DFT results

With r2SCAN, we obtain for FeCo2Al2 in I4/mmm a shear modulus of 99 GPa and a Young's modulus of 247 GPa.
With r2SCAN+rVV10, we obtain for the (0 1 1) face of tetraarsenic triselenide (As4Se3) in Pnma a specific surface energy of 0.15 J m-2.
Calculations on the (1 0 -1) face of Ca2Cu2HfS5 in C2/m with r2SCAN yield a r2SCAN E_ads(H2, molecular) of -0.16 eV.
With r2SCAN, we obtain for Hf2Al4C5 in R-3m a surface energy of the easiest face's energetically favored termination at the upper limit of the C chemical potential of 1.17 J m-2 and a work function of the most stable termination of the lowest-energy surface in the C-rich limit of 4.14 eV.
Calculations on interstitial Ni in CdZn3Se4 in P-43m with r2SCAN yield a binding energy of an extra nickel atom to the host lattice of -1.97 eV, a ΔV_rel(Ni_i) of 8.3 Å^3 and a net spin moment change of the simulation cell after inserting one nickel atom of 0.00 μ_B.
With PBEsol, we obtain for gamma-Nb4N3 in I4/mmm a shear modulus of 155 GPa and a Young's modulus of 398 GPa.
With r2SCAN, we obtain for parakeldyshite (Na2ZrSi2O7) an E_form of -3.00 eV per atom. Measurements on it find a formation enthalpy of -865.93 kcal/mol (298 K).
With r2SCAN+rVV10, we obtain for In3Se4 in R-3m an atomic volume of 25.2 Å^3/atom.
With the study of doping limits (r2SCAN, against HSE06's band edges), we obtain for Ag2In2TeS3 in C2 a depth of the n-type pinning level below the bottom of the conduction band of -0.10 eV and a p-type dopability limit above the valence band edge of 0.28 eV.
With r2SCAN+rVV10, we obtain for a neutral selenium vacancy defect in BaGdCuSe3 in Cmcm a vacancy-induced Δμ_tot of 0.00 μ_B.
With r2SCAN, we obtain for YbZn2As2 in P-3m1 an atomic volume of 20.3 Å^3/atom.
With r2SCAN, we obtain for W3TeO12 in P1 a shear modulus of 77 GPa and a Young's modulus of 165 GPa.